Compound; Symmetry; Case; Method; Remark; Result
neutral Si atom interacting with a neutral As atom in vacuum; -; lowest potential curve found, separated-atom asymptote set to zero; scalar-relativistic MP2; not checked against measurements; "interaction potential at an internuclear distance of 0.5 Å 929.1 eV; interaction potential at an internuclear distance of 0.6 Å 530.8 eV; interaction potential at an internuclear distance of 0.7 Å 302.9 eV; interaction potential at an internuclear distance of 0.8 Å 181.1 eV; interaction potential at an internuclear distance of 0.9 Å 113.9 eV; interaction potential at an internuclear distance of 1 Å 74.31 eV"
the gas-phase reaction SiH3OCH(CH2N(CH3)2)(CH3) → CH3N(CH2)CH3 + SiH3OCHCH3; -; -; r2SCAN-D4//PBE0-D3(BJ); not checked against measurements; reaction enthalpy at 298 K 297.2 kJ/mol
hydroxylated α-Al2O3(0001), with 15.3 bridging OH per nm², after replacing 5.1 OH per nm² by Cl; -; 1.37 nm² cell; HSE06//r2SCAN+rVV10; a rebuilt layer, which a real surface needn't reach; vacuum-level shift ΔE_vac from the unmodified surface, with the slab-interior potential as reference 2.69 eV
the aqueous cleavage of the Si-H bond of Si(BH3⁻)(SiH3)(OH)-H (a cluster model of silicon with boron) by OH⁻; -; 3 further explicit waters, etchant at 1 mol/L, associative path; ωB97M-V/C-PCM//B3LYP-D4; "this method missed its lab check; the change with temperature is unreliable; continuum solvation is poor at so high a charge"; lg(k/s⁻¹) per bond from Eyring theory at 80 °C and c(etchant) = 1 mol/L 0.2
HCl attack on a Si(OH)3-OSiH3 cluster representing SiO2 with Si–O bond rupture in aqueous medium; -; extra explicit H2O: 3, etchant: 1 mol/L, preassociated, mechanism: associative; ωB97M-V/C-PCM//B3LYP-D4; this method missed its lab check; "Gibbs free energy barrier at 25 °C (largest rise from the reactants or any preceding minimum) 84.4 kJ/mol; lg(k/s⁻¹) per bond from Eyring theory at 25 °C and c(preassociated etchant) = 1 mol/L -2.0"
amorphous SiO2 with 4.1 OH/nm²; -; "reaction [C2H3O2]* + Ta(NMe2)5 → NMe2* + [C2H3O2]Ta(NMe2)4 (Ta(NMe2)5 = pentakis(dimethylamido)tantalum) at a full inhibitor layer of acetic acid (bound by AcOH + OH* → C2H3O2* + H2O; 3.4 per nm²), cell footprint 1.45 nm²"; optB88-vdW//r2SCAN+rVV10; "not checked against measurements; from a constrained structure, not a true saddle; one patch of a glass that a learned potential made; the slab has a lower form"; "saddle-point energy relative to the isolated reactants 1.13 eV; activation barrier from the adsorbed state 2.17 eV"
decomposition of adsorbed MoO2Cl2 to adsorbed MoOCl2 and adsorbed O on silicon-terminated tetragonal MoSi2(112) with 12.1 preadsorbed oxygen atoms per square nanometer; -; 1.24 nm² of surface per periodic cell; optB88-vdW//rev-vdW-DF2; "this method puts whole depositions too far uphill; the surface itself rearranges; an adsorbed state may be short-lived; it may split as it lands; the layer rearranges into a higher form than its reference, and a lower one may exist; the layer has a lower arrangement that the search missed; may include a further rebuilding of the surface"; energy change of the surface reaction, each species adsorbed on its own 1.43 eV
a-InGaZnO4 at a low density of 5.24 g/cm³; -; "O atom (bonded to 1 Ga and 2 Zn; 3.65 Å from the defect) at interstitial H (charge -1; as a hydroxyl; nearest metals Ga at 2.4 Å, Zn at 2.5 Å, Zn at 2.5 Å, In at 2.6 Å and In at 3.1 Å)"; LAK on r2SCAN geometries; "such values missed their lab check; a learned potential made the glass; metals trap two of the electrons, and in HSE06 such forms are almost never as stable as charge +1; includes a lasting rearrangement of the glass"; ¹⁷O QCC (C_Q) 4.79 MHz
amorphous In-Ga-Zn oxide (In:Ga:Zn = 2:1:2); -; "Zn atom (bonded to 3 O; to 4 O without the defect; 2.40 Å from the defect) at interstitial H (charge -1; as a hydroxyl; nearest metals Zn at 2.3 Å, Zn at 2.4 Å, In at 2.5 Å, In at 2.7 Å and In at 3.3 Å)"; r2SCAN; "not checked against measurements; a learned potential made the glass; metals trap two of the electrons, and in HSE06 such forms are almost never as stable as charge +1; includes a lasting rearrangement of the glass; without the cell's charged background, about 0.2 eV higher per unit of positive charge; with the core hole its sign may differ"; "initial-state contribution to the Zn 1s binding energy shift from the average over Zn atoms in the defect-free film 0.59 eV; Zn 1s binding energy shift without final-state effects, relative to the same atom in the absence of the defect 0.49 eV"
a free-standing (101) film of 5 cation layers cut from tetragonal (P42/nmc) Hf0.5Zr0.5O2; -; indexed on a 3.6 × 3.6 × 5.2 Å cell, Hf and Zr in alternate planes, with 1 NH3 taken up on each face per 45 Å² cell; PBEsol on r2SCAN+rVV10 geometries; "not checked against measurements; it may have no barrier to the lower form; sensitive to the arrangement of H; only metastable"; magnitude of the vacuum-level offset between the two faces 0.18 eV
O(2×2)/Ru(0001) surface with hcp-site O at 1/4 ML coverage; -; "C atom (bonded to 3 H and N; C-N 1.46 Å; one of 4 alike) of intact adsorbed HfCp(NMe2)3, surface coverage 0.99 nm⁻²"; r2SCAN on r2SCAN+rVV10 geometries; -; "Bader effective charge of carbon in the ground state 0.38 e; Bader charge on C in the core-hole state, including the charge of the hole -0.75 e; ΔN_Bader of the adsorbate (core-hole state minus ground state, overestimates charge transfer) 0.50; difference between the highest and lowest initial-state C 1s shifts of like atoms 0.27 eV"
amorphous Si3N4 with surface densities of 4.3 NH2 and 4.3 NH per nm²; -; reaction NH2* + CF3COOH → O2CCF3* + NH3, cell footprint 1.16 nm²; rev-vdW-DF2//r2SCAN+rVV10; "not checked against measurements; its edge-sharing tetrahedra may be unusually reactive; one patch of a glass that a learned potential made; the slab has a lower form"; "reaction energy from the separated reactants to the adsorbed products -1.20 eV; overall reaction energy, separated reactants to separated products -0.74 eV; energy of desorption of the volatile product 0.47 eV"
GaAs (F-43m) with Si on 3.12% of the Ga sites (6.9×10²⁰ cm⁻³); -; periodic array of neutral dopants, at the undoped r2SCAN lattice, no spin-orbit coupling; TASK on r2SCAN geometries; not checked against measurements; "ΔE_VBM (doped minus undoped, host cores aligned) -0.057 eV; valence-band-edge spectral weight after doping 99 %; Si-projected weight of the valence-band edge 0.3 %; E_C(doped) − E_C(undoped) with the host cores aligned -0.123 eV; remaining spectral weight at the bottom of the conduction band 88 %; silicon character of the conduction band edge 4.3 %"
hydroxylated monoclinic HfO2(-111), with 2.3 terminal OH and 2.3 bridging OH per nm²; -; Ru atom (bonded to 7 C) of intact adsorbed tricarbonyl(1,3-cyclohexadiene)ruthenium, coverage 0.76 per nm²; r2SCAN ΔSCF on r2SCAN+rVV10 geometries; "its lab check passed, but had no case like this; its calibration, in a metal, may not carry over; less sure for a transition metal in a compound"; Ru 3d5/2 BE (vs. E_vac of the adsorbate-free surface, one-point calibration to experiment) 287.24 eV
Zn(0001) surface; P63/mmc, no. 194; slab thickness 19.7 Å, 1×1 surface unit cell, geometry optimized, interplanar distance at the cut 2.46 Å, uppermost Zn atom; r2SCAN; -; "outward displacement from the ideal bulk position -0.14 Å; magnitude of the lateral shift from the unrelaxed bulk position 0.00 Å; Bader effective charge Q 0.02 e; nearest-neighbour Zn-Zn distance 2.608 Å"
amorphous indium-gallium oxide (3:1 In:Ga); -; O atom (bonded to 3 In at 2.06 to 2.14 Å), non-defective cell, melt-quench realization 2; LAK on r2SCAN geometries; "such values missed their lab check; a learned potential made the glass"; ¹⁷O QCC (C_Q) -2.72 MHz
gas-phase dissociative electron attachment e⁻ + EtPO3H2 → CH2P(O)(OH)2⁻ + CH3; -; parent molecule: ethylphosphonic acid; ωB97M-V//ωB97X-D3(BJ); not checked against measurements; reaction threshold energy from thermochemistry at 0 K 1.99 eV
Si(100)-(2×1), with one Cl on each dimer atom; -; "surface Si atom (bonded to Cl and 2 Si, and to O of the adsorbate; 1.9 Å below the adsorbate-free surface's top heavy atom) beside reacted MeCHO (inserted into a surface Si-Si bond), coverage 0.85 per nm²"; HSE06 ΔSCF on r2SCAN+rVV10 geometries; other products may be lower; "Si 2p3/2 BE (vs. E_vac of the adsorbate-free surface, one-point calibration to experiment) 106.55 eV; Si 2p3/2 binding energy shift relative to the substrate peak 1.48 eV"
GaN; -; defect pair of a Ga-site vacancy and a Fe substitutional on Ga, charge -3, spin 5/2, about C1 symmetry, nucleus: Ga with 4 N at 1.92 to 1.96 Å, 3.2 Å from the atom with the most spin, the lower in isotropic coupling's size of 2 such; r2SCAN on HSE06 geometries; "the isotropic part lacks core polarization; in a test radical the isotropic part was over 25% off the all-electron value"; "A_iso(⁶⁹Ga) 7.68 MHz; dipolar hyperfine coupling T(⁶⁹Ga) (A∥ = A_iso + 2T) 0.93 MHz"
O-deficient site (V_O) with added H close to the a-HfO2/a-InGaZn4O7 interface; -; 6.7 Å deep in a-InGaZn4O7, measured from interface 1; r2SCAN; "one site in one model; the passivant doesn't stay bonded at the defect; its depth differs with its charge; this method missed its lab check"; "O–H bond length in charge state +3 0.978 Å; harmonic O-H stretch frequency at charge +3 3514 cm-1; anharmonically corrected O-H stretching frequency, q = +3 3288 cm-1; O-D stretch frequency in the harmonic approximation, charge state +3 2558 cm-1; anharmonic stretch wavenumber of the O-D bond, charge +3 2439 cm-1"
amorphous mixed oxide of indium, gallium and zinc in the atomic proportions 4:2:3; -; "O atom (bonded to 4 In; 3.07 Å from the defect) at interstitial H (charge -1; as a hydroxyl; nearest metals In at 2.6 Å, In at 2.7 Å, In at 2.8 Å, In at 2.8 Å and Zn at 3.1 Å)"; r2SCAN; "not checked against measurements; a learned potential made the glass; it may ionize in a larger cell; metals trap two of the electrons, and in HSE06 such forms are almost never as stable as charge +1; includes a lasting rearrangement of the glass; without the cell's charged background, about 0.2 eV higher per unit of positive charge; with the core hole its sign may differ"; "initial-state contribution to the O 1s binding energy shift from the average over O atoms in the defect-free film 0.50 eV; O 1s binding energy shift without final-state effects, relative to the same atom in the absence of the defect 0.14 eV"
gaseous SiCpMe; -; name: (cyclopentadienyl)(methyl)silicon; binary-encounter-Bethe (BEB) theory on Hartree-Fock orbitals with an ωB97M-V threshold; not checked against measurements; "total cross section for ionization by electron impact at 10 eV 0.964 Å²; total cross section for ionization by electron impact at 12 eV 2.29 Å²; total cross section for ionization by electron impact at 15 eV 4.11 Å²; total cross section for ionization by electron impact at 20 eV 7.87 Å²; total cross section for ionization by electron impact at 30 eV 13.2 Å²; total cross section for ionization by electron impact at 50 eV 17.2 Å²"
tetragonal (P42/nmc) HfO2 with Cd on 3.12% of the cation sites and compensating vacancies on 1.56% of the O sites; -; stress-free, one quasi-random Hf31CdO63 cell; HSE06 on r2SCAN+rVV10 geometries; the same calculation in r2SCAN+rVV10 missed its lab check; ΔE vs. Pca2_1 57.2 meV per formula unit
the reaction CH3C(C)O* + O* → CH2C(C)O* + OH* on Mo(321); -; -; harmonic transition-state theory on r2SCAN+rVV10//rev-vdW-DF2; the same calculation in rev-vdW-DF2 missed its lab check on barriers; "log10 of the site-normalized forward rate constant in s⁻¹ at unit coverages, 200 °C -1.1; log10 of the site-normalized forward rate constant in s⁻¹ at unit coverages, 300 °C 1.2; log10 of the site-normalized forward rate constant in s⁻¹ at unit coverages, 400 °C 2.9; log10(k_rev/s⁻¹) at 300 °C, per site at unit coverages 6.8"